Calculated properties

RhSi (Pnma, No. 62), one Cl atom captured by the Si monovacancy, Cl coordinated by 6 Rh and 2 Si
functional: r2SCAN
remark: rough, from a coarse k-mesh
relaxation volume: 5.8 Å^3

initially bare Mo(211), after adsorbing 1.0 Br per nm², 0.97 nm² cell
functional: r2SCAN+rVV10
remark: r2SCAN+rVV10's magnetism here may be an artefact
total number of ruptured back bonds in the cell: 0

cubic InP (F$\bar{4}$3m, No. 216), Pt$_\text{In}$, energetically preferred configuration in each charge state
functional: r2SCAN
remark: the spin is unsure
transition level ε(+1/0) measured from the VBM: 0.20 eV
d(E$_{T}$ − E$_{V}$)/dp, +1/0 level: -3 meV/GPa
pressure derivative of the (+1/0) level depth below the conduction-band minimum: 89 meV/GPa

the reaction RhCl(CO)2* → Rh(CO)2* + Cl* on Rh(211) precovered with 7.5 CH3 per nm², 1.07 nm² cell
functional: harmonic transition-state theory on RPBE//rev-vdW-DF2
remark: the layer rearranges into a higher form than its reference, and a lower one may exist; the barrier may be too high, as the path starts above the reactants' lowest state; the saddle has no imaginary mode on a rigid slab; may be too fast, as any rise to the separated fragments isn't counted; the reactant is unbound in this method, so this means little
log10(k$_{f}$/s⁻¹) at 200 °C: 10.2
log10(k$_{f}$/s⁻¹) at 300 °C: 10.6
log10(k$_{f}$/s⁻¹) at 400 °C: 10.9